{"compound": "epsilon-Ti2N", "space_group": "P42/mnm", "method": "HSE06", "density of states within about 0.4 eV of the Fermi level [states/eV per atom]": 0.343, "highest zone-centre vibration of the computed cell [cm⁻¹]": 660.0}
{"compound": "Lu₃ScZn₂In₂", "space_group": "I4mm", "method": "HSE06", "density of states within about 0.4 eV of the Fermi level [states/eV per atom]": 0.477, "shear modulus (Hill average) [GPa]": 38.09, "Young's modulus (Hill average) [GPa]": 96.25, "highest zone-centre vibration of the computed cell [cm⁻¹]": 199.7, "energy of mixing from Sc2ZnIn and Lu2ZnIn in the P4/mmm structure [meV/atom]": 6.029, "Poisson's ratio (Hill average)": 0.263}
{"compound": "ordered Sn₀.₄Ge₀.₆", "space_group": "C2/m", "method": "PBEsol", "density of states within about 0.4 eV of the Fermi level [states/eV per atom]": 0.078, "highest zone-centre vibration of the computed cell [cm⁻¹]": 264.5}
{"compound": "ScGa₂", "space_group": "P2₁/m", "method": "HISS", "density of states within about 0.4 eV of the Fermi level [states/eV per atom]": 0.407}
{"compound": "silver(II) hexafluoroantimonate", "space_group": "P-1", "method": "r2SCAN+D3(BJ)", "density of states within about 0.4 eV of the Fermi level [states/eV per atom]": 0.209}
{"compound": "Tl3In5S4", "space_group": "P3m1", "method": "MS2", "density of states within about 0.4 eV of the Fermi level [states/eV per atom]": 0.221}
{"compound": "Co₄Hf₃V", "space_group": "Im-3m", "method": "HSE06", "density of states within about 0.4 eV of the Fermi level [states/eV per atom]": 0.378, "spin polarisation near the Fermi level [%]": 39.85, "shear modulus (Hill average) [GPa]": 89.32, "Young's modulus (Hill average) [GPa]": 220.4, "highest zone-centre vibration of the computed cell [cm⁻¹]": 222.9, "largest spin moment on one atom [μB]": 1.693}
{"compound": "W₂TiMoTe₈", "space_group": "P-6m2", "system": "uniaxial strain ε = +0.75% along [11-20]", "method": "r2SCAN+SOC", "density of states within about 0.4 eV of the Fermi level [states/eV per atom]": 0.219}
{"compound": "Si2GeC", "space_group": "P-4m2", "method": "GFN1-xTB (tight binding)", "density of states within about 0.4 eV of the Fermi level [states/eV per atom]": 0.184}
{"compound": "ZrTa₂Pd₃Zn₆", "space_group": "Imm2", "method": "TM", "density of states within about 0.4 eV of the Fermi level [states/eV per atom]": 0.321}
{"compound": "Mg4ZnCd3Ga4", "space_group": "P-43m", "method": "PBEsol", "density of states within about 0.4 eV of the Fermi level [states/eV per atom]": 0.350}
{"compound": "Co₂PtNiSi₂", "space_group": "P-4m2", "method": "r2SCAN", "density of states within about 0.4 eV of the Fermi level [states/eV per atom]": 0.566}
{"compound": "Ca₈CoPt", "space_group": "Fm-3m", "method": "WC", "density of states within about 0.4 eV of the Fermi level [states/eV per atom]": 0.802}
{"compound": "TiTaNbC₃", "space_group": "P-3m1", "method": "BLYP", "density of states within about 0.4 eV of the Fermi level [states/eV per atom]": 0.345}
{"compound": "Zn₇S₂Se₂Te₃", "space_group": "C2/m", "method": "PBEsol", "density of states within about 0.4 eV of the Fermi level [states/eV per atom]": 0.220}
{"compound": "Fe₆BSi₂", "space_group": "P-62m", "method": "r2SCAN+rVV10", "density of states within about 0.4 eV of the Fermi level [states/eV per atom]": 0.415, "spin polarisation near the Fermi level [%]": -54.36, "largest spin moment on one atom [μB]": 2.490}
{"compound": "Ru₃IrGa₄", "space_group": "Im-3m", "method": "r2SCAN+rVV10", "density of states within about 0.4 eV of the Fermi level [states/eV per atom]": 0.659}
{"compound": "TiAl₂", "space_group": "P6₃/mmc", "method": "PBEsol", "remark": "doubtful: the average over energy may be far from the value at the Fermi level itself, and can even change the other way", "density of states within about 0.4 eV of the Fermi level [states/eV per atom]": 0.505}
{"compound": "Ag₂ZnGeTe₄", "space_group": "I-42m", "method": "PBEsol", "density of states within about 0.4 eV of the Fermi level [states/eV per atom]": 0.221, "highest zone-centre vibration of the computed cell [cm⁻¹]": 216.6}
{"compound": "NbWRu₆Si₄", "space_group": "I4/mmm", "system": "uniaxial strain ε = -0.5% along [001]", "method": "PBEsol", "density of states within about 0.4 eV of the Fermi level [states/eV per atom]": 0.491, "energy relative to the unstrained cell [meV/atom]": 0.259, "uniaxial stress, positive in tension [GPa]": -1.662}
{"compound": "MoTaNbC3", "space_group": "P-3m1", "method": "PBEsol", "density of states within about 0.4 eV of the Fermi level [states/eV per atom]": 0.416, "shear modulus (Hill average) [GPa]": 210.3, "Young's modulus (Hill average) [GPa]": 523.1, "elastic constant C11 [GPa]": 602.2, "elastic constant C12 [GPa]": 186.0, "elastic constant C13 [GPa]": 231.9}
{"compound": "BaCaMo₄O₈", "space_group": "Amm2", "system": "uniaxial strain ε = +2.4% along [001]", "method": "LDA", "density of states within about 0.4 eV of the Fermi level [states/eV per atom]": 0.325}
{"compound": "HfTiGe", "space_group": "Ima2", "method": "TM", "density of states within about 0.4 eV of the Fermi level [states/eV per atom]": 0.548, "energy of mixing from Hf2Ge and Ti2Ge in the I4/mcm structure [meV/atom]": 22.79}
{"compound": "Zr₆Al₂GaC₃", "space_group": "C2/m", "method": "PBEsol", "density of states within about 0.4 eV of the Fermi level [states/eV per atom]": 0.415, "shear modulus (Hill average) [GPa]": 75.85, "Young's modulus (Hill average) [GPa]": 190.3, "highest zone-centre vibration of the computed cell [cm⁻¹]": 594.1, "energy of mixing from Zr2GaC and Zr2AlC in the R-3m structure [meV/atom]": 3.661, "Poisson's ratio (Hill average)": 0.254}
{"compound": "Mg₆Ti₂NbPb₃", "space_group": "C2/m", "method": "PBEsol", "density of states within about 0.4 eV of the Fermi level [states/eV per atom]": 0.710, "shear modulus (Hill average) [GPa]": 44.89, "Young's modulus (Hill average) [GPa]": 111.2, "highest zone-centre vibration of the computed cell [cm⁻¹]": 293.2, "energy of mixing from Mg2TiPb and Mg2NbPb in the P4/mmm structure [meV/atom]": -1.569, "Poisson's ratio (Hill average)": 0.238}
{"compound": "BaPbMo₂O₆", "space_group": "Fm-3m", "method": "HSE06", "density of states within about 0.4 eV of the Fermi level [states/eV per atom]": 0.321, "highest zone-centre vibration of the computed cell [cm⁻¹]": 599.2}
{"compound": "HfAuZn₂", "space_group": "Immm", "method": "SOGGA", "density of states within about 0.4 eV of the Fermi level [states/eV per atom]": 0.471}
{"compound": "PdPt₂Te₆", "space_group": "R-3", "method": "LDA", "density of states within about 0.4 eV of the Fermi level [states/eV per atom]": 0.440, "energy of mixing from PdTe2 and PtTe2 in the P-3m1 structure [meV/atom]": 1.943}
{"compound": "VMo₂TaS₈", "space_group": "Pmm2", "system": "[010]–[100] shear strain: +3%", "method": "HSE06+D3(BJ)", "density of states within about 0.4 eV of the Fermi level [states/eV per atom]": 0.311, "energy relative to the unstrained cell [meV/atom]": 0.921, "shear stress [GPa]": 0.556}
{"compound": "Ru₃PtCu₂Al₆", "space_group": "I4mm", "method": "LAK", "density of states within about 0.4 eV of the Fermi level [states/eV per atom]": 0.267}
{"compound": "Pt4Mg3In5", "space_group": "P-43m", "method": "PBEsol", "density of states within about 0.4 eV of the Fermi level [states/eV per atom]": 0.445}
{"compound": "Mg₂LaPd₂", "space_group": "Fmmm", "method": "r2SCAN+SOC", "density of states within about 0.4 eV of the Fermi level [states/eV per atom]": 0.496}